compound	symmetry	theory	result
CsK2Au3Bi2	R-3m	HSE06	calculated E_g (direct) 1.39 eV; calculated band gap with SOC 0.97 eV; calculated direct band gap with SOC 0.97 eV
ScHf2TiN4	P2/m	HSE06	calculated electronic band gap 0.0 eV
triclinic IrP3O9	P-1, no. 2	r2SCAN	effective mass of holes in the [011] direction 1.6 m_0
orthorhombic Ru5Rh3	Pmm2, no. 25	r2SCAN	wavelength of the dip in R(λ) 740 nm; reflectivity at the bottom of the spectral dip 71 %
orthorhombic Pd8AuBi2	Imm2, no. 44	r2SCAN	bare conduction-electron plasma energy E_p 3.64 eV; smallest eigenvalue of the unscreened plasma frequency tensor 3.32 eV; negative of the ratio of the real to the imaginary part of the permittivity at 633 nm 0.35; solar absorptance α_s (opaque) 36 %; daylight transmittance of a 10 nm film 25 %; hyperbolic window width 0.00 eV
vanadium dioxide(M1)	-	HSE06	calculated E_g (direct) 2.15 eV
monoclinic Sc4CTe2Se	P2/m, no. 10	r2SCAN	average Bader volume of Sc 11.4 Å^3; average Bader volume of C 21.1 Å^3; average Bader volume of Te 35.4 Å^3; average Bader volume of Se 28.5 Å^3
tetragonal ZrNbAg2Ge4	P4mm, no. 99	r2SCAN	number of electrons in occupied 4d states per Zr atom 3.2; zirconium 4d band centre (filled states only, Fermi level at zero) -2.35 eV; number of electrons in occupied 4d states per Nb atom 4.4; niobium 4d band centre (filled states only, Fermi level at zero) -2.54 eV; number of electrons in occupied 4d states per Ag atom 9.8; silver 4d band centre (filled states only, Fermi level at zero) -5.33 eV